rev-vdW-DF2 predicts that the band of the Mo-O stretch of O bonded to Mo (one mode per cell) at the reacting site after the step MoO2Cl2 → MoO2Cl* + Cl* on wurtzite-phase ZnO(10-10), clean (supercell cross-section 1.3 nm²) (remark: not checked against measurements; the product may have lower forms) has an IR band intensity per simulation cell (electric field along the surface normal) of 50 km/mol.
r²SCAN gives an In atom (bonded to 5 O; 3.47 Å from the defect) at an O vacancy (charge 0; the missing O was bonded to 4 In; nearest metals In at 1.7 Å, In at 2.3 Å, In at 2.6 Å, In at 2.7 Å and Ga at 2.9 Å) in amorphous In-Ga-O with In:Ga = 3:1 (remark: such values missed their lab check, which had only other elements; a learned potential made the glass; it may ionize in a larger cell) a ¹¹⁵In C_Q of -157 MHz and an EFG asymmetry parameter η of 0.14.
HSE06-D3(BJ)//r2SCAN+rVV10 with a CCSD(T) cluster correction gives the etch step (*N)2(*NH)SiH + HF(g) → (*N)(*NH)SiHF + *NH (HF breaking the Si-N back bond (to *N)) on β-phase Si<sub>3</sub>N<sub>4</sub>(0001) with 6.0 Si-H and 6.0 NH per square nanometre (supercell cross-section 1.50 nm²) (remark: not checked against measurements) an adsorption energy ΔE<sub>ads</sub> of the unreacted species (more negative = more strongly bound) of -0.42 eV and a reaction energy ΔE<sub>r</sub> (product relative to isolated reactants) of 0.06 eV.
HSE06 on r2SCAN geometries predicts that an O vacancy holding one H (charge 0; as H on metal; the missing O was bonded to 1 Ga and 2 Zn; nearest metals Zn at 1.6 Å, Ga at 1.9 Å, Zn at 1.9 Å, Ga at 3.3 Å and Ga at 3.4 Å) in amorphous Ga-Zn-O with Ga:Zn = 1:1 (remark: not checked against measurements; a learned potential made the glass; this form is never the stable one in HSE06) has an In, Ga and H hyperfine-induced ESR width (SD of the full spectrum about its centre) of 129.4 mT, a standard deviation of the complete electron paramagnetic resonance line shape from hyperfine coupling to all indium, gallium and hydrogen nuclei but the single largest contributor of 5.8 mT and an effective fraction of the ~160-atom cell over which the spin is delocalised (participation ratio) of 0.028.
optB88-vdW//rev-vdW-DF2 gives Zn(C2H5)2 adsorbed on Ir(111) precovered with 1.9 hfac per nm² (1.61 nm² cell, hfac: hexafluoroacetylacetonate) (remark: the same calculation in rev-vdW-DF2 missed its lab check on clean surfaces) an adsorption energy E<sub>ads</sub> (negative = bound) of -1.90 eV.
GGA-PBEsol predicts that perovskite-type KTaO<sub>3</sub> in which niobium replaces 1 of the tantalum atoms in 8 formula units (space group R3m, zero stress) (remark: not checked against measurements) has a frequency of the lowest optical mode at Γ in the 40-atom cell without LO-TO splitting of 57 cm⁻¹ and a maximum optical phonon frequency at Γ (40-atom cell, LO–TO splitting neglected) of 916 cm⁻¹.
RPBE//rev-vdW-DF2 gives the reaction Zr(CH3O)(MeCp)2(CH3)* + H* → Zr(MeCp)2(CH3)* + CH3OH* on Si-terminated ZrSi2(021) (axes c < a < b) (remark: only an estimate, as no saddle converged) a ΔE‡ from the separately adsorbed reactants of 1.95 eV.
r2SCAN + transition-state theory gives a substitutional H on an O site in amorphous indium scandium oxide (In/Sc = 5/1) (averaged over sites) (remark: a learned potential made the glass; not checked against measurements; in r2SCAN it would probably ionise first at some sites) a log₁₀ Γ (Γ in s⁻¹), minimum-barrier hop from metal-bonded H to hydroxyl, charge +1, T = 100 °C of -5.8, a log₁₀ Γ (Γ in s⁻¹), minimum-barrier hop from metal-bonded H to hydroxyl, charge +1, T = 250 °C of -0.4 and a log₁₀ Γ (Γ in s⁻¹), minimum-barrier hop from metal-bonded H to hydroxyl, charge +1, T = 400 °C of 2.7.
rev-vdW-DF2 on r2SCAN+rVV10 geometries gives the reaction Ge-Se + CH3OH → Ge-OCH3 + H-Se of one molecule with one Ge-Se bond in non-crystalline GeSe (at one 2.58 Å bond picked as typical, with the attacked Ge bonded to 2 Se and 1 Ge, and the leaving Se to 3 Ge at angles of 92° and 93° to the bond) (remark: the same calculation in r2SCAN+rVV10 missed its lab check on reaction energies; a learned potential made the glass; other bonds change too; includes a lasting rearrangement of the glass) an overall reaction energy from the free gas molecule and guest-free glass to the product (negative if downhill) of 1.71 eV.
PBE0-D3(BJ)//ωB97X-D3(BJ) gives the vapor-phase ligand metathesis of HfCl<sub>4</sub> with BBr<sub>3</sub> giving HfBrCl<sub>3</sub> and BBr<sub>2</sub>Cl (remark: not checked against measurements) a H(TS) − ΣH(isolated starting reactants) at 298 K for step 2 of 2 on the singlet path of -7.1 kJ/mol.
rev-vdW-DF2 predicts that the reaction Ni(CH2CHCH2)2* → Ni(CH2CHCH2)(CH2CHCH)* + H* on Ni-terminated δ-Ni2Si(100) (axes b < a < c) precovered with 2.9 N(CH3)2 per nm² (1.05 nm² cell) (remark: this method missed its lab check on clean surfaces' barriers; the layer rearranges into a higher form than its reference, and a lower one may exist; an adsorbed state may be short-lived) has a barrier height from the adsorbed reactant to the transition state of 0.77 eV.
r²SCAN gives a Ga atom (bonded to 4 O; 3.12 Å from the defect) at interstitial H (charge +1; as a hydroxyl; nearest metals Ga at 2.5 Å, In at 2.6 Å, In at 2.9 Å, Ga at 3.1 Å and Ga at 3.2 Å) in amorphous In-Ga-O with In:Ga = 1:1 (remark: not checked against measurements; a learned potential made the glass; without the cell's charged background, about 0.2 eV higher per unit of positive charge; with the core hole its sign may differ) a Ga 1s binding energy shift in the initial-state approximation, relative to the Ga mean in the pristine film of -0.03 eV and an initial-state contribution to the Ga 1s binding energy shift, referenced to the same atom with no defect present of 0.03 eV.
r2SCAN on r2SCAN+rVV10 geometries gives one He atom in non-crystalline Sc<sub>2</sub>O<sub>3</sub> (deepest energy well in a single cell, centered 2.08 Å from the closest atom of the undisturbed matrix, with a closest contact of 2.51 Å between He and O) (remark: not checked against measurements; a learned potential made the glass; bonds of the glass change) an incorporation energy relative to the isolated gas species (negative if bound) of 0.33 eV.
PBEsol on HSE06 geometries predicts that silver on the silicon site (Ag<sub>Si</sub>) in zinc-blende silicon carbide (3C polytype, charge -2, spin 1/2, about C3v symmetry, nucleus: Si with 4 C at 1.87 to 1.89 Å, 4.6 Å from the atom with the most spin, mean of 3 alike) (remark: a mean over unlike nuclei or directions; the isotropic part lacks core polarization) has an isotropic part of the ²⁹Si hyperfine tensor of -2.41 MHz and a ²⁹Si anisotropic hyperfine parameter b (with A∥ = a + 2b) of -0.84 MHz.
GGA-PBEsol predicts that V at the Σ3 symmetric tilt boundary with (111) boundary plane and [1-10] tilt axis in fcc Cu (one solute per 0.66 nm² of boundary area) (remark: the same calculation in r2SCAN missed its lab check) has an E<sub>seg</sub>,min (from a bulk Cu substitutional site, negative if bound) of 0.01 eV.
HSE gives cobalt on the titanium site (Co<sub>Ti</sub>) in rutile titanium dioxide in P4<sub>2</sub>/mnm a nearest-neighbour distance d<sub>NN</sub> of Co (neighbour: O), charge -3 of 2.05 Å and an off-center displacement of Co (charge state -3) of 0.00 Å.
r2SCAN+rVV10 on rescaled rev-vdW-DF2 geometries gives a single I-for-Ni substitution 3.3 Å under the mixed Ni–Si termination of NiSi(010) (lattice constants ordered b < a < c) (remark: the same calculation in rev-vdW-DF2 missed its lab check on pure metals; metastable, as a structure with a displaced host atom lies over 1 eV lower) a formation energy of substitutional I on the Ni site, with μ_I from gas-phase HI − ½ H<sub>2</sub> and μ_Ni from ferromagnetic bulk Ni of 6.42 eV.
r2SCAN+rVV10 with PBEsol's Born charges and ε∞ predicts that Ruddlesden-Popper Ba4Hf3O10 ((001) film at +2% biaxial strain, space group I4/mmm, the ideal Ruddlesden-Popper cell's axes a ≤ b, single domain at 0 K and fixed strain) (remark: not checked against measurements; functionals give different space groups) has a lowest principal value of the static dielectric constant κ of 20.8, a second-largest eigenvalue of the total (electronic + ionic) dielectric tensor of 52.7 and a largest eigenvalue of the static dielectric tensor of 52.7.
LAK on r2SCAN geometries predicts that a Ga atom (bonded to 5 O; to 4 O without the defect; 2.59 Å from the defect) at interstitial H (charge -1; as a hydroxyl; nearest metals Ga at 2.4 Å, Ga at 2.6 Å, Zn at 2.6 Å, Ga at 2.7 Å and Zn at 2.9 Å) in amorphous Ga-Zn-O with Ga:Zn = 5:1 (remark: such values missed their lab check; a learned potential made the glass; metals trap two of the electrons; includes a lasting rearrangement of the glass) has a C_Q (e²qQ/h) of ⁷¹Ga of 26.8 MHz.
HSE gives a Si dangling bond (backed by three N) with added H near the interface of Si3N4 on GaN(1-100) (4.5 Å into the amorphous Si3N4 from interface 1) (remark: one site in one model) a total spin moment in charge state +2 of 0.00 μB.
binary-encounter-Bethe (BEB) theory on G0W0 levels//ωB97X-D3(BJ) predicts that gaseous SeH(OtBu) (name: (tert-butoxo)hydridoselenium) (remark: not checked against measurements) has a total electron impact ionisation cross-section at 10 eV of 0.233 Å², a total electron impact ionisation cross-section at 12 eV of 0.850 Å², a total electron impact ionisation cross-section at 15 eV of 2.62 Å², a total electron impact ionisation cross-section at 20 eV of 6.65 Å², a total electron impact ionisation cross-section at 30 eV of 12.4 Å² and a total electron impact ionisation cross-section at 50 eV of 17.0 Å².
optB88-vdW on rev-vdW-DF2 geometries predicts that an ordered monolayer of the phosphonic acid C4H11O3P (R-PO(OH)2 → RPO3H* + ½ H2, R = butyl) on bare WC(0001), ending in W (areal density 3.42 nm⁻², 1-molecule supercell) (remark: not checked against measurements) has a ΔE<sub>rxn</sub> per molecule (vs uncoated surface + gas, negative if favourable) of -3.06 eV.
rev-vdW-DF2//r2SCAN+rVV10 gives the reaction ZnEt2 → ZnEt* + Et* (dissociative adsorption) on bare GaN(10-10) (slab area 0.99 nm² per cell) (remark: not checked against measurements) a ΔE<sub>rxn</sub> (separated reactants → product) of -2.47 eV and an E<sub>product</sub> − E<sub>separated</sub> reactants at the lowest-energy site found of -2.52 eV.
ωB97M-V/SMD//B3LYP-D4 gives the cleavage of the Si–O bond by H<sub>3</sub>PO<sub>4</sub> in water for the Si(OH)<sub>3</sub>-OSi(OH)<sub>3</sub> cluster model of SiO<sub>2</sub> (plus 6 explicit H2O, etchant conc. 1 M, proceeding associatively) (remark: this method missed its lab check; the change with temperature is unreliable) an activation free energy at 80 °C (largest rise from the reactants or any earlier minimum) of 82.4 kJ/mol, a log10 of the Eyring rate constant per bond (s⁻¹) at 80 °C and 1 M etchant of 0.7, an activation free energy at 160 °C (largest rise from the reactants or any earlier minimum) of 102.5 kJ/mol and a log10 of the Eyring rate constant per bond (s⁻¹) at 160 °C and 1 M etchant of 0.6.